Calculated properties

Within PBEsol on rescaled r2SCAN geometries, an extra O atom in amorphous Ru50Zr50 (mean over cells, without zero-point energy) (remark: not checked against measurements; a most stable site has a host atom moved to another place, and a lower one may have been missed; for H in metallic glasses such barriers are mostly above the measured ones; a learned potential made the glass) is found to have an activation energy for diffusion of 2.06 eV. The reaction O-Al(iBu)2* + H2O → O-Al(iBu)(OH)* + isobutane (co-reactant's ligand exchange; following O-H* + Al(iBu)3 → O-Al(iBu)2* + isobutane; the grafted Al is bonded to one O and one OH of the surface) on α-cristobalite SiO2(101) with a single-silanol density of 4.9 nm⁻² (1.63 nm² cell) was studied in r2SCAN+rVV10 (remark: not checked against measurements; includes a rearrangement of the surface), where its E_ads before reaction (negative = bound) equals -0.97 eV. Within a collision-limit estimate on ωB97M(2)//PBE0-D3(BJ), the gas-phase reaction InMe2(CF3) → InMe2 + CF3 (remark: not checked against measurements) is found to have an upper limit of log10 k∞ (k∞ in s⁻¹) at 200 °C of -11.9, an upper limit of log10 k∞ (k∞ in s⁻¹) at 300 °C of -6.6 and an upper limit of log10 k∞ (k∞ in s⁻¹) at 400 °C of -2.9. Within r2SCAN on HSE06 geometries, Au on Si's site next to Ga on Si's site in diamond cubic Si (Fd-3m) (charge 0, spin 1, about C3v symmetry, nucleus: Si with 3 Si at 2.34 to 2.37 Å and 1 Ga at 2.39 Å, 4.01 Å from the atom with the most spin, mean of 3 alike) (remark: the ground state is unsure; the isotropic part lacks core polarization) is found to have a Fermi-contact hyperfine coupling a for silicon-29 of -7.77 MHz and an anisotropic ²⁹Si hyperfine constant b (A∥ = a + 2b) of -2.04 MHz. Within LAK on r2SCAN geometries, an In atom (bonded to 6 O at 2.09 to 2.31 Å) in amorphous In-Ga oxide (In:Ga = 2:1) (defect-free, quenched sample 5) (remark: such values missed their lab check, which had only other elements; a learned potential made the glass) is found to have a ¹¹⁵In quadrupolar coupling constant C_Q of 157 MHz. Within harmonic transition-state theory on r2SCAN+rVV10//rev-vdW-DF2, the reaction Ta(NH3)Cp(CO)3* → TaCp(CO)3* + NH3* on N-terminated ε-TaN(10-11) (remark: the same calculation in rev-vdW-DF2 missed its lab check on barriers) is found to have a log10 k_f(200 °C) in s⁻¹ of 10.6, a log10 k_f(300 °C) in s⁻¹ of 11.4, a log10 k_f(400 °C) in s⁻¹ of 12.0 and a log10 of the reverse rate constant in s⁻¹ at 300 °C, per site at unit coverages of -4.1. An ordered monolayer of the sulfonic acid C6H6O3S (R-SO3H → RSO3* + ½ H2, R = phenyl) on pristine (110) face of NiAl (3.46 molecules per nm², 2 per cell) was studied in BEEF-vdW on rev-vdW-DF2 geometries (remark: this kind of calculation missed its lab check; such changes were mostly too negative), where its work function difference (coated minus uncoated) equals -1.20 eV. an unsupported ultrathin film of rutile-phase SnO2 (P42/mnm) consisting of 3 cation planes parallel to (101) (bare) was studied in r2SCAN+rVV10 (remark: not checked against measurements), where its mean nearest-neighbor cation–anion distance in cation layer 1 from the surface (two-face average) equals 2.043 Å and its mean nearest-neighbor cation–anion distance in cation layer 2 from the surface (two-face average) equals 2.060 Å. Within ωB97X-D3(BJ), gaseous Pt(CH3)(NH2)2Cp is found to have a molecular dipole moment of 2.25 D. The etch step (*Ge)2(*GeF)GeF + H2O(g) + H2O(g) → (*Ge)2(*GeF)Ge(OH) + HF(g) + H2O(g) (H2O replacing F, with a second H2O as the proton's relay) on Ge(100)-(2×1), with one F on each dimer atom (1.28 nm² cell) was studied in transition-state theory on rev-vdW-DF2//r2SCAN+rVV10 (remark: r2SCAN+rVV10 missed its lab check on barriers; the products lie above the transition state), where its log base 10 of the per-second reaction rate constant of the adsorbed species at 25 °C equals 9.1, its log base 10 of the per-second reaction rate constant of the adsorbed species at 250 °C equals 10.3 and its log base 10 of the per-second reaction rate constant of the adsorbed species at 600 °C equals 10.8. Within r2SCAN meta-GGA, a Zn atom (bonded to 4 O; 2.23 Å from the defect) at interstitial H (charge -1; as a hydroxyl; nearest metals Zn at 2.2 Å, Zn at 2.4 Å, Zn at 2.5 Å, Zn at 2.6 Å and Zn at 2.7 Å) in amorphous Ga-Zn oxide (Ga:Zn = 1:2) (remark: not checked against measurements; a learned potential made the glass; metals trap two of the electrons, and in HSE06 such forms are almost never as stable as charge +1; includes a lasting rearrangement of the glass; without the cell's charged background, about 0.2 eV higher per unit of positive charge; with the core hole its sign may differ) is found to have a Zn 1s binding energy shift in the initial-state approximation, relative to the Zn mean in the pristine film of 0.07 eV and an initial-state zinc 1s core-electron binding energy minus that of the same atom without the defect of 0.05 eV. gaseous GeMe3(NiPr2)⁺ (doublet, cation of: (diisopropylamino)trimethylgermane) was studied in ωB97X-D3(BJ), where its q_Hirshfeld(Ge) equals 0.48 e, its Hirshfeld charge per methyl ligand equals -0.01 e, its q_Hirsh(NiPr₂) equals 0.54 e, its Hirshfeld spin population on the Ge atom equals 0.02, its unpaired spin population on each methyl ligand from Hirshfeld analysis equals 0.02 and its Hirshfeld α−β spin population on the diisopropylamido ligand equals 0.94. A Zn atom (neighbours O at 1.97, 1.98, 2.02 and 2.10 Å; nearest metal Zn at 2.95 Å; 2.08 Å from the defect) at an O vacancy (charge +2; the missing O was bonded to 2 In and 2 Zn; nearest metals Zn at 2.1 Å, In at 2.3 Å, Zn at 2.5 Å, In at 3.0 Å and In at 3.6 Å) in a-In-Zn-O (cation ratio In:Zn = 1:1) was studied in r2SCAN ΔSCF (remark: not checked against measurements; a learned potential made the glass; includes a lasting rearrangement of the glass; without the cell's charged background, about 0.2 eV higher per unit of positive charge), where its Zn 2p chemical shift in binding energy, referenced to the average of all Zn sites in the defect-free film equals 0.49 eV. a shorted capacitor of wurtzite Al0.67Sc0.33N (0001) between Mo(110) electrodes (8 cation planes thick, ordered alloy with zigzag chains of the rarer cation, bcc Mo strained to fit the film, abrupt single-domain model, with 1/3 N removed and 1/3 O added for each outermost cation at its top interface) was studied in r2SCAN+rVV10 (remark: not checked against measurements; such voltages were far off in lab checks, mostly with the wrong sign), where its V_bi at D = 0 (top electron barrier minus bottom) equals -0.26 V. Within LAK with a full core hole on r2SCAN geometries, an O atom (neighbours Ga at 1.84 Å (which has 4 O), Zn at 2.00 Å (4 O), In at 2.25 Å (6 O)) in amorphous 3:1:2 indium-gallium-zinc oxide (defect-free, quenched sample 5, 1 eV broadening, energy scale calibrated to ZnO's measured peak) (remark: such values missed their lab check; a learned potential made the glass) is found to have an oxygen K-edge XAS onset (0.25 Mb cross-section threshold) of 531.85 eV, an O K-edge absorption centroid position in the 528–548 eV window of 538.28 eV, an energy position of peak 1 of 2 in the O K-edge X-ray absorption near-edge structure of 533.9 eV and an E_peak (O K-edge XAS, 2nd of 2 peaks) of 541.4 eV. A barium dopant on a molybdenum site (BaMo) in 2H-MoSe2 was studied in r2SCAN+rVV10, where its Bader charge of the Ba atom in charge state +1 equals 1.17 e. A Zn atom (bonded to 4 O; 3.76 Å from the defect) at an O vacancy holding one H (charge +1; as H on metal; the missing O was bonded to 2 In and 2 Zn; nearest metals Zn at 1.9 Å, In at 2.2 Å, In at 2.4 Å, Zn at 2.7 Å and Zn at 3.6 Å) in a-In-Zn-O (cation ratio In:Zn = 1:5) was studied in r2SCAN meta-GGA (remark: such values missed their lab check; a learned potential made the glass), where its ⁶⁷Zn NMR quadrupolar coupling parameter C_Q equals 14.1 MHz and its quadrupolar asymmetry equals 0.45. Within ωB97M-V//ωB97X-D3(BJ), the product complex of the gas-phase abstraction Si(CH3)3(N(CH3)2) + O → Si(CH3)3(N(CH2)(CH3)) + OH (triplet) (remark: not checked against measurements) is found to have an enthalpy at 298 K with respect to the infinitely separated reactants of -77.6 kJ mol⁻¹. An O atom (bonded to 1 In and 2 Ga at 1.85 to 2.17 Å) in amorphous 1:3:2 indium-gallium-zinc oxide (defect-free, quenched sample 6) was studied in LAK on r2SCAN geometries (remark: such values missed their lab check; a learned potential made the glass), where its electric quadrupole coupling constant C_Q of the O-17 nucleus equals 4.62 MHz. Within r2SCAN+rVV10, the VN/Ga0.67Sc0.33N/VN stack in short circuit ((0001)-oriented wurtzite film, V-terminated (111) electrodes) (8 cation planes thick, ordered alloy with zigzag chains of the rarer cation, rock-salt VN strained to fit the film, single domain, at the interface that the polarization points away from) (remark: not checked against measurements; an interface reacted) is found to have a vertical distance between the outermost film cations and the electrode's surface plane of 2.38 Å, a Δz_buckling (first electrode layer) of 0.10 Å, a net charge of the nearer electrode half by Bader partitioning, normalised to interface area of 9.36 e/nm², an average Bader charge of the film's outermost N atoms of -1.58 e and a signed distance from the film's outermost cation plane to its outermost nitrogen atom (outward positive) of 1.20 Å. A complex of an yttrium dopant on a hafnium site and a fluorine dopant on an oxygen site (YHf–FO) in Hf1 O2 (Pca2_1, no. 29) (in its lowest form at each charge) was studied in HSE06 hybrid DFT (remark: not checked against measurements), where its lowest eigenvalue of the elastic dipole tensor in charge state 0 (positive for lattice expansion) equals 6.3 eV, its intermediate eigenvalue of the elastic dipole tensor in charge state 0 (positive for lattice expansion) equals 8.7 eV and its maximum eigenvalue of the elastic dipole tensor P_ij for q = 0 (positive = expansive) equals 12.7 eV. Within TASK, O interstitial near the interface of SiO2 on Si(001) at +1.5% biaxial strain (5.1 Å into the amorphous SiO2 from interface 2, bonded to 1 O + 1 Si at charge 0, bonded to 2 Si at charge -2) (remark: one site in one model; shallow levels aren't counted; the defect moves or rebonds away from this site; its depth differs with its charge) is found to have a most stable defect charge state with the Fermi energy at the top of the silicon valence band of -1 e and a charge state of lowest formation energy at the Si conduction band minimum of -2 e. gaseous IrCl(PF3)2 (name: chlorobis(trifluorophosphine)iridium) was studied in binary-encounter-Bethe (BEB) theory on G0W0 levels//ωB97X-D3(BJ) (remark: not checked against measurements), where its electron-impact total ionization cross section (TICS) at 70 eV equals 20.4 Å², its electron-impact total ionization cross section (TICS) at 100 eV equals 20.8 Å², its electron-impact total ionization cross section (TICS) at 200 eV equals 17.9 Å², its electron-impact total ionization cross section (TICS) at 500 eV equals 11.3 Å² and its electron-impact total ionization cross section (TICS) at 1000 eV equals 7.03 Å². Within HSE06 + transition-state theory with a kT/h prefactor, a regular Si-N bond close to the interface between nitrided SiO2 and polar-face 4H-SiC (1.6 Å into the amorphous SiO2 from interface 1, the Si face, (0001), of 4H-SiC against nitrided SiO2, total charge 0, reaction: Si-N + H2 → Si-H + H-N) (remark: one path at one site in one model; may include a change elsewhere in the stack; not checked against measurements) is found to have a lg(k_f/s⁻¹), ZPE-corrected, at 125 °C of -16.4, a lg(k_f/s⁻¹), ZPE-corrected, at 400 °C of -4.2, a common logarithm of the zero-point-corrected back-reaction rate in s⁻¹ at 125 °C of -2.7 and a common logarithm of the zero-point-corrected back-reaction rate in s⁻¹ at 400 °C of 3.9. A Ga atom (bonded to 4 O at 1.81 to 1.87 Å) (the 2nd highest in coupling of 3 such) in a-Ga-Zn-O (cation ratio Ga:Zn = 1:1) (defect-free, quenched sample 8) was studied in r2SCAN with semicore states (remark: such values missed their lab check; a learned potential made the glass), where its C_Q(⁷¹Ga) equals 11.3 MHz. Within r2SCAN meta-GGA, Si on C's site next to vanadium (V, which isn't a vacancy) on Si's site in 4H-SiC (P63mc) (4H polytype, charge +3, on the C site with 4 Si at 1.88 to 1.90 Å, atom: C with 4 Si at 1.92 to 1.99 Å and 1 V at 2.08 Å, 2.1 Å from the defect) is found to have a ground-state q_Bader(C) of -2.58 e and a change in C Bader charge relative to the perfect crystal of 0.15 e. The band of the symmetric Al-O stretch of OH bonded to two Al and Ru (mixed with the Al-O stretch of O bonded to two Al and Ru; one mode per cell) at the reacting site after the step O-H* + RuCp2 → O-Ru(C5H5)* + CpH on hydroxylated α-Al2O3(0001) surface with 15.3 bridging OH groups per nm² (1.4 nm² cell) was studied in rev-vdW-DF2 (remark: the product may have lower forms), where its average length of the stretching bonds equals 1.864 Å. Within r2SCAN molecular dynamics, the recoil ejection of Mo from the surface of initially clean Mo(100) surface with S at a coverage of 10.1 × 10¹⁴ cm⁻² (kick along the outward normal to the Mo atom, which has 9 Mo-Mo and 4 Mo-S bonds to the surface and lies 1.56 Å below the highest atom, 0.79 nm² cell at 0 K, one trajectory after a recoil of 11.1 eV) is found to have a max. Mo restoring force of 5.49 eV/Å, a molybdenum height increase Δh at peak force of 0.77 Å, an ejection angle from the surface normal as the Mo clears the surface of 22 deg, an E_∥ of Mo as it clears the surface of 0.16 eV, an E_k(slab) when the Mo gets clear of the surface of 2.07 eV and a Δr_max of the slab atoms as the ejected Mo comes clear of 0.26 Å. Within r2SCAN meta-GGA, a complex of a phosphorus dopant on a sulfur site and a fluorine dopant on a sulfur site (PS–FS) in 2H-MoS2 (2H polytype, at the measured lattice, charge 0) (remark: such values missed their lab check, which had only other elements) is found to have a defect-induced change in the 2p binding energy of one sulfur atom 5.6 Å from the center of the defect (initial-state model, relative to the perfect crystal) of 0.16 eV. A bismuth dopant on a niobium site (BiNb) in ferroelectric LiNbO3 (R3c, no. 161) was studied in HSE06 hybrid DFT, where its nearest-neighbor Bi-O distance (charge state +4) equals 1.99 Å, its off-centre displacement of the Bi atom at charge +4 equals 0.17 Å, its nearest-neighbor Bi-O distance (charge state 0) equals 2.03 Å, its off-centre displacement of the Bi atom at charge 0 equals 0.07 Å, its nearest-neighbor Bi-O distance (charge state -2) equals 2.20 Å and its off-centre displacement of the Bi atom at charge -2 equals 0.03 Å. Within HISS + one-dimensional multiphonon theory with HSE06 coupling, a tungsten interstitial (W_{i}) in zinc-blende GaAs (net spin 2 μB at charge +2 and 1 μB at charge +1) (remark: from an extrapolated curve; such values missed their lab check badly, and real capture can be far faster) is found to have a direct multiphonon hole capture cross-section at room temperature, charge state +1 of 2.5e-20 cm². atomic H adsorbed on Ir(211) precovered with 2.2 (MeCp) per nm² (1.82 nm² cell) was studied in rev-vdW-DF2, where its net adsorbate charge (Bader partitioning of the electron density) equals -0.15 e, its change in work function due to adsorption equals 0.03 eV and its highest harmonic vibrational frequency of the adsorbate equals 2068 cm^-1.